First-principles data

Calculations on trigonal Y3Te2Se (P-3m1) with DFT-r2SCAN yield a charge-current spin polarization P_j (majority spin positive) of 0.00 %, a smallest principal plasma frequency of 4.31 eV, a largest principal plasma frequency of 4.50 eV, a ρλ product of 15.6 10⁻¹⁶ Ω m², a resistivity times electron mean free path along the axis where the product is smallest of 15.4 10⁻¹⁶ Ω m² and a ρ × λ (worst-case axis) of 16.0 10⁻¹⁶ Ω m².
Calculations on monoclinic Rb2Mg3Te4 (Pm) with r2SCAN+rVV10 yield a rigidity modulus of 8 GPa and an E-modulus of 20 GPa.
Calculations on orthorhombic AlNb4V3O16 (Pmm2) with HSE06, on the structure from r2SCAN+U, of the electrons alone, at long wavelengths yield a refractive index n of 2.312 and a birefringence of 0.039.
Calculations on monoclinic MgFeV4O12 (C2/c) with r2SCAN+U yield a computed E_g (direct) of 1.64 eV.
With DFT-r2SCAN, we obtain for hexagonal BaMnO3 (P6_3cm) (temperature: 300) a τ_4ph⁻¹/τ_tot⁻¹ for heat-carrying modes (r2SCAN-BTE, T = 300 K) of 13.9 % and a κ-weighted median phonon MFP (r2SCAN, BTE, 300 K) of 24.7 nm.
Calculations on Na2NiSi17 (Imma) with DFT-HSE06 yield a formation enthalpy of -0.01 eV/atom.
With r2SCANh, we obtain for Bi3TaO7 (Cmcm) a mean atomic volume of 14.3 Å³/atom.
Calculations on monoclinic Be2Si2As3P (C2) with G0W0 with spin-orbit coupling yield a computed VBM–CBM gap of 1.82 eV.
Calculations on trigonal NaNpSbO6 (P312) with DFT-r2SCAN yield a formation enthalpy of -2.18 eV/atom.
With r2SCAN+U, we obtain for the (11-20) facet of rhombohedral Y4Ni3ZrO14 (R-3m) (NM calculation) a γ_surf of 1.57 J/m^2.
Calculations on the (10-12) facet of hexagonal Mn5Si3 with DFT-r2SCAN yield a vacuum work function of 4.38 eV.
With r2SCAN, with a core hole, we obtain for monoclinic LaAuO2 (P2/c) a mean O 1s core-level binding energy from core-hole calculations of 529.57 eV and a largest O 1s core-level shift between any two sites of 1.00 eV.
With DFT-r2SCAN, we obtain for gamma-LaB3O6 (temperature: 300) a max. principal κ_L (300 K, BTE, r2SCAN) of 9.47 W m-1 K-1, a mean κ_lat at room temperature with no phonon–isotope scattering (r2SCAN phonon BTE) of 7.59 W m-1 K-1, a τ_4ph⁻¹/τ_tot⁻¹ for heat-carrying modes (r2SCAN-BTE, T = 300 K) of 3.0 %, a κ-weighted median phonon MFP (r2SCAN, BTE, 300 K) of 32.4 nm, a r2SCAN phonon thermal conductivity in the a direction at room temperature from Boltzmann transport theory of 5.81 W m-1 K-1 and a component of the lattice thermal conductivity tensor along b at room temperature (DFT-r2SCAN, BTE) of 7.12 W m-1 K-1.
Calculations on rhombohedral BeSn(BO3)2 (R-3) with DFT-HSE06 yield a net magnetic moment μ of 0.00 μB per atom.
With Boltzmann equation in PET-MAD, on a structure that the potential relaxed and DFT didn't, we obtain for orthorhombic Na2NiO2 (Cmc2_1) (temperature: 300) a MLIP-BTE fraction of phonon thermal conductivity arising from intermode tunneling at room temperature of 5.22 %, a relative weight of the four-phonon channel in the scattering of phonons that carry heat, from MLIP-based Boltzmann transport at room temperature of 15.4 %, a phonon mean free path at 50% cumulative lattice thermal conductivity at room temperature (BTE, machine-learning potential) of 11.8 nm, a BTE-calculated a-axis lattice thermal conductivity κ_L at room temperature using a machine learning potential (MLP) of 16.47 W m-1 K-1, a lattice thermal conductivity along the b axis at room temperature from the Boltzmann transport equation with a machine-learning potential of 3.20 W m-1 K-1 and a lattice thermal conductivity κ_L in the c direction at room temperature from the phonon BTE with a machine learning interatomic potential of 2.73 W m-1 K-1.
With DFT-r2SCAN, we obtain for orthorhombic SnGe2N2 (Cmc2_1) a bulk elastic modulus of 69 GPa.
With DFT-r2SCAN, we obtain for rhombohedral CsTi2SbO6 (R3) a formation enthalpy of -2.66 eV/atom.
With DFT-r2SCAN, we obtain for rhombohedral Ti6NbN7 (R-3) (NM calculation) a mean atomic volume of 9.7 Å³/atom.
Calculations on SbOCl (P4/nmm) with r2SCAN+rVV10 yield a calculated density of 5.42 g/cc, an energy relative to competing phases of 29 meV atom⁻¹ and an E_coh of 3.63 eV/atom. As measured, SbOCl (P21/c) has a density of 4.31 g/cm³ (directly measured density).
Calculations on tetragonal K2CuV2O7 (P-42_1m) with r2SCAN+U yield a calculated density of 2.96 g/cc and an energy relative to competing phases of 4 meV atom⁻¹.
With DFT-r2SCAN, we obtain for cubic Rb2RuAs2 (Fd-3m) a maximum local magnetic moment of 0.59 μB, a magnetization of 0.13 T, a Fermi-level spin polarization magnitude of 25 % and a ferromagnetic stabilization energy relative to the lowest competing magnetic order of 38.8 meV per magnetic atom.
With r2SCAN+rVV10, we obtain for orthorhombic AsO2 (Pnma) a calculated density of 4.43 g/cc, an energy relative to competing phases of -3 meV atom⁻¹ and an E_coh of 4.17 eV/atom.
With r2SCANh, we obtain for BaTaNbO6 (P-3) (remark: without LO-TO splitting) a highest Γ-point phonon frequency of 802 cm⁻¹.
With DFT-PBEsol, we obtain for Ti2SnC MAX phase a bulk elastic modulus of 149 GPa. As measured, it has a bulk modulus of 152 GPa (MAX phase).